We ran DFT (r2SCAN) on CaZnAl (Pnma, #62) (remark: metallic, and in good metals electrons carry most of the heat) and found that its bulk modulus divided by modulus of rigidity is 1.49, its longitudinal elastic wave velocity (vl) is 5.40 km/s, its vt is 3.22 km/s, its average sound velocity is 3.56 km/s, its TD is 382 K and its minimum phonon thermal conductivity is 0.85 W/mK. When VFeNiPt (I-4m2) is calculated with DFT (r2SCAN) (remark: metallic, and in good metals electrons carry most of the heat), the bulk modulus divided by modulus of rigidity is 2.10, the longitudinal elastic wave velocity (vl) is 5.24 km/s, the vt is 2.83 km/s, the average sound velocity is 3.15 km/s, the TD is 401 K and the minimum phonon thermal conductivity is 1.1 W/mK. When Zr5CS5 (C2/m, #12) is calculated with DFT (r2SCAN) (remark: metallic, and in good metals electrons carry most of the heat), the bulk modulus divided by modulus of rigidity is 1.53, the longitudinal elastic wave velocity (vl) is 6.20 km/s, the vt is 3.66 km/s, the average sound velocity is 4.06 km/s, the TD is 458 K and the minimum phonon thermal conductivity is 1.1 W/mK. When Ca2Pd4SnGe3 (P-4m2) is calculated with DFT (r2SCAN) (remark: metallic, and in good metals electrons carry most of the heat), the bulk modulus divided by modulus of rigidity is 3.43, the longitudinal elastic wave velocity (vl) is 4.33 km/s, the vt is 1.99 km/s, the average sound velocity is 2.24 km/s, the TD is 247 K and the minimum phonon thermal conductivity is 0.64 W/mK. We ran r2SCAN+U+rVV10 on Ti3TeCl7 (P3m1, #156) and found that its bulk modulus divided by modulus of rigidity is 1.66, its longitudinal elastic wave velocity (vl) is 3.05 km/s, its vt is 1.76 km/s, its average sound velocity is 1.96 km/s, its TD is 198 K and its minimum phonon thermal conductivity is 0.42 W/mK. We ran r2SCAN+U on SrFe4O8 (P-1) and found that its bulk modulus divided by modulus of rigidity is 1.94, its longitudinal elastic wave velocity (vl) is 6.01 km/s, its vt is 3.33 km/s, its average sound velocity is 3.70 km/s, its TD is 459 K and its minimum phonon thermal conductivity is 1.2 W/mK. We ran r2SCAN+rVV10 on ordered Ba2Ge0.5Si0.5S4 (Pmc21, #26) and found that its bulk modulus divided by modulus of rigidity is 2.40, its longitudinal elastic wave velocity (vl) is 3.92 km/s, its vt is 2.03 km/s, its average sound velocity is 2.27 km/s, its TD is 227 K and its minimum phonon thermal conductivity is 0.50 W/mK. When BaNi2Al3 (Cmcm, #63) is calculated with DFT (r2SCAN) (remark: metallic, and in good metals electrons carry most of the heat), the bulk modulus divided by modulus of rigidity is 1.73, the longitudinal elastic wave velocity (vl) is 5.54 km/s, the vt is 3.17 km/s, the average sound velocity is 3.52 km/s, the TD is 400 K and the minimum phonon thermal conductivity is 0.96 W/mK.